DFT results

hausmannite (Mn₃O₄) by r2SCAN+U and HSE06 -> high-frequency dielectric constant 4.70, ε0 − ε∞ 6.19, refraction index 2.17, birefringence Δn 0.290, electronic zero-frequency reflectivity R(0) 0.136, αel 10.4 Å³ per formula unit [observed: refractive index = 2.46 (tetragonal, 293 K), size of the birefringence = 0.31 (hausmannite, at 589 nm)]
InCl₃ (space group C2/m) by HSE06 hybrid DFT -> high-frequency dielectric constant 3.11, refraction index 1.76, birefringence Δn 0.107, electronic zero-frequency reflectivity R(0) 0.076, αel 10.4 Å³ per formula unit
NiSi3P4 (space group I-42m) by r2SCAN meta-GGA -> high-frequency dielectric constant 16.0, ε0 − ε∞ 2.72, refraction index 4.00, birefringence Δn 0.121, electronic zero-frequency reflectivity R(0) 0.360, αel 27.6 Å³ per formula unit
Ca₃CoIrO₆ (space group C2/c) by r2SCAN+U and HSE06 -> high-frequency dielectric constant 4.58, ε0 − ε∞ 9.72, refraction index 2.14, birefringence Δn 0.311, electronic zero-frequency reflectivity R(0) 0.132, αel 17.2 Å³ per formula unit
SrTeO₃ (space group P2₁/c) by HSE06 hybrid DFT -> high-frequency dielectric constant 3.32, refraction index 1.82, birefringence Δn 0.113, electronic zero-frequency reflectivity R(0) 0.085, αel 8.94 Å³ per formula unit
Gd₄Zr₃O₁₂ (space group P1) by r2SCAN and HSE06 -> high-frequency dielectric constant 4.12, ε0 − ε∞ 17.8, refraction index 2.03, birefringence Δn 0.039, electronic zero-frequency reflectivity R(0) 0.115, αel 31.2 Å³ per formula unit
Y₂Cl₃ (space group C2/m) by HSE06 hybrid DFT -> high-frequency dielectric constant 6.33, refraction index 2.52, birefringence Δn 0.615, electronic zero-frequency reflectivity R(0) 0.186, αel 19.5 Å³ per formula unit
CaMg3SiN4 (space group I41/a) by r2SCAN meta-GGA -> high-frequency dielectric constant 4.61, ε0 − ε∞ 9.62, refraction index 2.15, birefringence Δn 0.069, electronic zero-frequency reflectivity R(0) 0.133, αel 14.1 Å³ per formula unit
Sr₄NiO₆ (space group R3̄c) by r2SCAN+U -> high-frequency dielectric constant 4.80, ε0 − ε∞ 10.4, refraction index 2.19, birefringence Δn 0.029, electronic zero-frequency reflectivity R(0) 0.139, αel 20.9 Å³ per formula unit
LiGaAs₂O₇ (space group C2) by r2SCAN meta-GGA -> high-frequency dielectric constant 3.25, refraction index 1.80, birefringence Δn 0.021, electronic zero-frequency reflectivity R(0) 0.082, αel 12.7 Å³ per formula unit, highest polar LO phonon frequency 1013 cm^-1
Na₂Mg₂FeH₈ (space group Pbam) by HSE06 hybrid DFT -> high-frequency dielectric constant 3.41, refraction index 1.85, birefringence Δn 0.130, electronic zero-frequency reflectivity R(0) 0.089, αel 13.5 Å³ per formula unit
Ba5Y8Mn4O21 (space group I4/m) by HSE06 hybrid DFT -> high-frequency dielectric constant 4.04, refraction index 2.01, birefringence Δn 0.019, electronic zero-frequency reflectivity R(0) 0.113, αel 66.5 Å³ per formula unit
CuBC₄N₄ (space group P4̄3m) by r2SCAN meta-GGA -> high-frequency dielectric constant 3.12, ε0 − ε∞ 0.18, refraction index 1.77, birefringence Δn 0.000, electronic zero-frequency reflectivity R(0) 0.077, αel 15.4 Å³ per formula unit
VMoF₆ (space group Fm3̄m) by HSE06 hybrid DFT -> high-frequency dielectric constant 2.37, refraction index 1.54, birefringence Δn 0.000, electronic zero-frequency reflectivity R(0) 0.045, αel 9.51 Å³ per formula unit
YCl₃ (space group C2/m) by HSE06 hybrid DFT -> high-frequency dielectric constant 2.76, refraction index 1.66, birefringence Δn 0.072, electronic zero-frequency reflectivity R(0) 0.062, αel 10.6 Å³ per formula unit
Gd2NCl3 (space group Pbcn) by HSE06 hybrid DFT -> high-frequency dielectric constant 3.95, refraction index 1.99, birefringence Δn 0.087, electronic zero-frequency reflectivity R(0) 0.109, αel 16.0 Å³ per formula unit
α-La₂S₃ by HSE06 hybrid DFT -> high-frequency dielectric constant 6.49, refraction index 2.55, birefringence Δn 0.035, electronic zero-frequency reflectivity R(0) 0.190, αel 19.3 Å³ per formula unit [observed: La2S3 (phase not stated): refractive index = 2.85 (at 589 nm); La2S3 (γ, Th3P4-defect structure, I-43d): electronic permittivity = 7]
monoclinic HfF₄ by r2SCAN meta-GGA -> high-frequency dielectric constant 2.61, ε0 − ε∞ 8.21, refraction index 1.61, birefringence Δn 0.051, electronic zero-frequency reflectivity R(0) 0.055, αel 5.01 Å³ per formula unit [observed: size of the birefringence = 0.04 (at 589 nm)]
spinel MgSc₂S₄ by HSE06 hybrid DFT -> high-frequency dielectric constant 5.36, refraction index 2.31, birefringence Δn 0.000, electronic zero-frequency reflectivity R(0) 0.157, αel 21.4 Å³ per formula unit
MgZn₃S₄ (space group P4̄3m) by r2SCAN meta-GGA -> high-frequency dielectric constant 4.97, ε0 − ε∞ 3.01, refraction index 2.23, birefringence Δn 0.000, electronic zero-frequency reflectivity R(0) 0.145, αel 22.1 Å³ per formula unit
Ba(IO3)2·H2O (space group C2/c) by r2SCAN meta-GGA (remark: has imaginary modes) -> high-frequency dielectric constant 3.21, refraction index 1.79, birefringence Δn 0.119, electronic zero-frequency reflectivity R(0) 0.080, αel 18.2 Å³ per formula unit, highest polar LO phonon frequency 3600 cm^-1
CaGeIrO₆ (space group P3̄1c) by r2SCAN and HSE06 -> high-frequency dielectric constant 5.41, ε0 − ε∞ 9.37, refraction index 2.33, birefringence Δn 0.566, electronic zero-frequency reflectivity R(0) 0.159, αel 15.8 Å³ per formula unit
Ba₂InSbS₅ (space group Cmc2₁) by HSE06 hybrid DFT -> high-frequency dielectric constant 6.23, refraction index 2.50, birefringence Δn 0.295, electronic zero-frequency reflectivity R(0) 0.183, αel 36.6 Å³ per formula unit
BaCdS₂ (space group Pnma) by HSE06 hybrid DFT -> high-frequency dielectric constant 5.32, refraction index 2.31, birefringence Δn 0.009, electronic zero-frequency reflectivity R(0) 0.156, αel 14.8 Å³ per formula unit
Na₃PaF₈ (space group I4/mmm) by HSE06 hybrid DFT -> high-frequency dielectric constant 2.11, refraction index 1.45, birefringence Δn 0.010, electronic zero-frequency reflectivity R(0) 0.034, αel 10.2 Å³ per formula unit
RbGeI₃ (space group P2₁2₁2₁) by r2SCAN and r2SCAN+rVV10 -> high-frequency dielectric constant 5.20, ε0 − ε∞ 18.9, refraction index 2.28, birefringence Δn 0.237, electronic zero-frequency reflectivity R(0) 0.152, αel 26.6 Å³ per formula unit
AlGeTe₃ (space group P3̄1m) by HSE06 hybrid DFT -> high-frequency dielectric constant 9.92, refraction index 3.15, birefringence Δn 0.922, electronic zero-frequency reflectivity R(0) 0.268, αel 26.7 Å³ per formula unit
Co₅GaS₈ (space group F4̄3m) by r2SCAN+U and HSE06 -> high-frequency dielectric constant 12.7, ε0 − ε∞ 1.29, refraction index 3.57, birefringence Δn 0.000, electronic zero-frequency reflectivity R(0) 0.316, αel 41.8 Å³ per formula unit
Ca2YWO6 (space group P21/c) by r2SCAN+U and HSE06 -> high-frequency dielectric constant 4.24, ε0 − ε∞ 21.5, refraction index 2.06, birefringence Δn 0.029, electronic zero-frequency reflectivity R(0) 0.120, αel 16.1 Å³ per formula unit
BaBiO2F (space group P21/m) by r2SCAN meta-GGA -> high-frequency dielectric constant 3.33, ε0 − ε∞ 8.01, refraction index 1.83, birefringence Δn 0.216, electronic zero-frequency reflectivity R(0) 0.085, αel 11.4 Å³ per formula unit
Na3AlH6 (space group P21/c) by r2SCAN meta-GGA -> high-frequency dielectric constant 3.08, ε0 − ε∞ 6.03, refraction index 1.75, birefringence Δn 0.004, electronic zero-frequency reflectivity R(0) 0.075, αel 10.9 Å³ per formula unit
olivine MnPO₄ by HSE06 hybrid DFT -> high-frequency dielectric constant 3.52, refraction index 1.88, birefringence Δn 0.149, electronic zero-frequency reflectivity R(0) 0.093, αel 7.54 Å³ per formula unit [observed: refractive index = 1.85 (purpurite, single crystal, at 589 nm, least principal value), size of the birefringence = 0.07 (purpurite, at 589 nm)]